Calculated properties

clean Si(001)-(2×1) surface, ε_xx = ε_yy = +1.5%, reaction SiH2Cl2(g) → SiHCl2* + H* (dissociative adsorption) at the two atoms of one dimer (bare Si and bare Si), 2.44 nm² cell by transition-state theory on rev-vdW-DF2//r2SCAN+rVV10 (remark: r2SCAN+rVV10 missed its lab check on barriers) -> log10 of the rate constant of crossing the barrier in s⁻¹ (from the adsorbed state, 400 °C) 9.5, log10 of the rate constant of crossing the barrier in s⁻¹ (from the adsorbed state, 600 °C) 10.1
tetragonal barium titanate (space group P4mm, tetragonal), Agᵢ by DFT-r2SCAN (remark: the perfect host is probably unstable at 0 K) -> Bader charge of the Ag atom (defect charge +3) 1.07 e, Bader charge of the Ag atom (defect charge +2) 0.82 e, Bader charge of the Ag atom (defect charge +1) 0.55 e
gas-phase dissociation Ti(NMe2)(OH)⁺ → Ti(OH) + NMe2⁺ (rearranged) by ωB97M-V//ωB97X-D3(BJ) (remark: not checked against measurements; a ground state's spin is unsure) -> dissociation energy at 0 K 3.17 eV
SiH₃N(CH₃)₂* → N(CH₃)₂* + SiH₃* on Br-precovered, Si-terminated TaSi₂(101̄2) (7.9 Br/nm²), 1.53 nm² cell by RPBE//rev-vdW-DF2 (remark: the surface itself rearranges; an adsorbed state may be short-lived; it may split as it lands; the layer has a lower arrangement that the search missed; the saddle has no imaginary mode on a rigid slab; the layer rearranges into a higher form than its reference, and a lower one may exist; may include a further rebuilding of the surface; a lower path, on which other bonds change too, may exist; the reactant is unbound in this method, so this means little) -> activation barrier from the adsorbed reactant 4.95 eV
Mn substituting for Ni at the coincidence interface of NiAl(110) with Ru(0001), one solute atom per 0.93 nm², matched at 8:15 surface cells, rotated by 30°, Ru strained by -0.2% and -2.2% by DFT-r2SCAN (remark: not checked against measurements; an idealized interface, with no sites tried inside the Ru) -> segregation energy from a substitutional site in bulk NiAl (negative if bound) (most stable site) -0.85 eV
OH adsorbate on Mo(110) precovered with ethylcyclopentadienyl at an areal density of 2.3 nm⁻², 1.75 nm² cell by RPBE//rev-vdW-DF2 (remark: the same calculation in rev-vdW-DF2 missed its lab check on clean surfaces; the clean surface's cell may differ in width) -> change in adsorption energy from the clean surface (positive if weaker) 0.38 eV
monoclinic HfO2 (space group P21/c), S on O's site next to W on Hf's site, charge -1, spin 3/2, on the O site with 3 Hf at a mean 2.08 Å, about C1 symmetry, nucleus: W with 5 O at 2.02 to 2.20 Å and 1 S at 2.29 Å, part of the defect and with the most spin by DD-PBE0 on HSE06 geometries (remark: transition-metal guests' couplings missed their lab check; much of the isotropic part may be the PAW potential's error; the PAW potential made test molecules' isotropic parts too large; the orbital term is left out, and may be large; the isotropic part lacks core polarization) -> isotropic ¹⁸³W hyperfine coupling a -152 MHz
product complex (PC) for the abstraction RuCl₂(CO)₃(g) + SiCl₃(g) → RuCl(CO)₃(g) + SiCl₄(g), doublet by PW6B95-D3(BJ)//ωB97X-D3(BJ) (remark: not checked against measurements) -> enthalpy at 298 K relative to the separated reactants -187.9 kJ/mol
zinc oxide (ZnO), C_O by DFT-HSE06 (remark: this charge state isn't settled) -> distance from the C atom to its nearest neighbour, O (charge +6) 1.28 Å, displacement of the C atom from the lattice site (charge +6) 2.13 Å
one H atom on free-standing monolayer 1H-MoS₂ with O in place of one S of the upper face by HSE06-D3(BJ) on r2SCAN+rVV10 geometries (remark: barely checked against measurements) -> binding energy (at its deepest site, against the free atom, positive if bound) 1.52 eV, energy relative to ½ H2 (at its deepest site) 0.74 eV, energy relative to an adatom on the pristine sheet (at its deepest site) -0.75 eV
gas-phase ion-pair formation e⁻ + Ru(acac)2(cod) → Ru(acac)(cod)⁺ + acac⁻ + e⁻, acac: acetylacetonato, cod: 1,5-cyclooctadiene by B2GP-PLYP-D3(BJ)//ωB97X-D3(BJ) (remark: not checked against measurements) -> thermochemical threshold energy at 0 K 6.83 eV
O-doped cubic BN (F-43m) with 1.56% of the N sites substituted (1.3×10²¹ cm⁻³), periodic array of neutral dopants, at the undoped r2SCAN lattice by DFT-r2SCAN (remark: not checked against measurements) -> mean linear lattice strain if the cell were freed 0.049 %, linear lattice strain per dopant density 0.37 Å³, calculated change in the band gap from the dopants' lattice strain alone -0.002 eV
cubic yttrium oxide, Ca_Y-Ge_Y pair, in its lowest form at each charge by DFT-HSE06 (remark: not checked against measurements) -> relaxation volume (charge 0) -7.1 Å³, slope of the formation energy with tensile biaxial strain in the (001) plane (charge 0, minimum over orientations) 19 meV/%, slope of the formation energy with tensile biaxial strain in the (001) plane (charge 0, maximum over orientations) 99 meV/%, slope of the formation energy with tensile strain under uniaxial stress along [110] (charge 0, minimum over orientations) -13 meV/%, slope of the formation energy with tensile strain under uniaxial stress along [110] (charge 0, maximum over orientations) 42 meV/%
cobalt (Co) (space group P6₃/mmc, hexagonal), in shear on (0001) along [1-100], other stresses relaxed by DFT-r2SCAN (remark: the same calculation in PBEsol missed its lab check; this functional wrongly puts hcp cobalt above fcc, which may make its peak early) -> ideal shear strength (first peak of the true stress) 3.77 GPa
NO on Al-terminated ZrAl₃(110) with the ZrAl₃-type (D0₂₃) structure by r2SCAN+rVV10//rev-vdW-DF2 (remark: the same calculation in rev-vdW-DF2 missed its lab check on binding energies; some starts fell apart, so it may be short-lived) -> harmonic free energy of adsorption at 10 Pa (200 °C) -1.91 eV, harmonic free energy of adsorption at 10 Pa (300 °C) -1.65 eV, harmonic free energy of adsorption at 10 Pa (400 °C) -1.38 eV
amorphous In-Ga-O with In:Ga = 2:1, O atom (bonded to 2 In and 1 Ga; 3.00 Å from the defect) at interstitial H (charge -1; as H on metal; nearest metals Ga at 1.6 Å, In at 2.5 Å, In at 2.8 Å, In at 3.0 Å and Ga at 3.2 Å) by DFT-r2SCAN (remark: such values missed their lab check; a learned potential made the glass; usually not the lowest form at this charge) -> quadrupole coupling C_Q of ¹⁷O 4.62 MHz, field-gradient asymmetry η 0.16
clean amorphous Al₂O₃, Si atom (in C3H9Si; bonded to 3 C, and to O of the surface) of reacted SiMe3Cl (split into C3H9Si (on O) and Cl (on Al)), coverage 0.90 per nm² by PBEsol ΔSCF on r2SCAN+rVV10 geometries (remark: its lab check passed, but had no case like this; one small patch, and a learned potential made the glass; other products may be lower) -> core-level Si 2p3/2 binding energy (from the vacuum level of the adsorbate-free surface, calibrated to one measured line) 106.58 eV
gallium nitride (GaN), Mn_Ga-Beᵢ pair, charge +2, spin 2, about Cs symmetry, nucleus: Ga with 4 N at 1.93 to 1.97 Å, 3.2 Å from the atom with the most spin, mean of 2 alike by DD-PBE0 on HSE06 geometries -> quadrupole coupling eQVzz/h of ⁶⁹Ga 8.56 MHz, net spin on the atom (in its Voronoi cell) 0.010 electrons
P21/c ZrO₂ co-doped with 3.12% La and 3.12% Sc on the cation sublattice, charge-compensated by vacancies on 1.56% of O sites, stress-free, one quasi-random Zr30LaScO63 cell by DFT-HSE06 (remark: not checked against measurements) -> shortest edge of the pseudocubic cell 5.162 Å, middle edge of the pseudocubic cell 5.211 Å, longest edge of the pseudocubic cell 5.332 Å
MoN (space group Pnma), interstitial In by DFT-r2SCAN (remark: not checked against measurements; the perfect host can distort, which makes this less sure; it pushes an atom of Mo off its site) -> solution energy (against bulk In) 10.80 eV
the reaction WBr5(g) + 5/2 BH3(g) → W(s) + 5/2 BHBr2(g) + 5/2 H2(g) by rev-vdW-DF2 (remark: this method missed its lab check, putting depositions too far uphill) -> electronic reaction energy -2.99 eV, reaction free energy with each gas at 1 bar (200 °C) -3.94 eV, reaction free energy with each gas at 1 bar (300 °C) -4.10 eV, reaction free energy with each gas at 1 bar (400 °C) -4.26 eV
amorphous In-Ga-Zn oxide (In:Ga:Zn = 2:1:3), O atom (bonded to 1 In and 3 Zn at 1.92 to 2.37 Å), defect-free, quenched sample 7 by HSE06 on r2SCAN geometries (remark: such values missed their lab check; a learned potential made the glass) -> quadrupole coupling C_Q of ¹⁷O 3.88 MHz
single Bi adatom at a close-packed step on the Ag(100) surface by transition-state theory on RPBE with r2SCAN+rVV10's prefactor (remark: the same calculation in r2SCAN+rVV10 missed its lab check on barriers) -> rate per path of hopping along the step's foot (25 °C) 2.6e+07 s⁻¹, rate per path of hopping along the step's foot (100 °C) 2.4e+08 s⁻¹, rate per path of hopping along the step's foot (250 °C) 3e+09 s⁻¹, rate per path of hopping along the step's foot (400 °C) 1.2e+10 s⁻¹
reaction Ru(Me-amd)2(CO)2* → Ru(Me-amd)(CO)2* + Me-amd* on Ru(0001) precovered with 12.6 Si per nm², 1.59 nm² cell, Me-amd: N,N'-dimethylacetamidinate by harmonic transition-state theory on rev-vdW-DF2 (remark: this method missed its lab check on clean surfaces' barriers; the surface itself rearranges; an adsorbed state may be short-lived; the layer has a lower arrangement that the search missed; the search may have missed a lower arrangement of the layer; the path may rise further; only an estimate, as no saddle converged; may be too fast, as any rise to the separated fragments isn't counted) -> log10 of the forward rate constant in s⁻¹ (200 °C) 12.4, log10 of the forward rate constant in s⁻¹ (300 °C) 12.4, log10 of the forward rate constant in s⁻¹ (400 °C) 12.4